Calculated properties

When AlAs (F-43m) with Ge on 3.12% of the Al sites (6.8×10²⁰ cm⁻³) (periodic array of neutral dopants, at the undoped r2SCAN lattice, no spin-orbit coupling) is calculated with TASK on r²SCAN geometries (remark: not checked against measurements), the computed mean energy of the minority-spin Ge s level in the gap (above the valence band edge) is 2.40 eV, the computed bottom of the minority-spin Ge s level in the gap (above the valence band edge) is 2.18 eV, the computed top of the minority-spin Ge s level in the gap (above the valence band edge) is 2.47 eV, the filling of the minority-spin Ge s level in the gap is 2 % and the share on Ge of the minority-spin Ge s level in the gap is 32 %.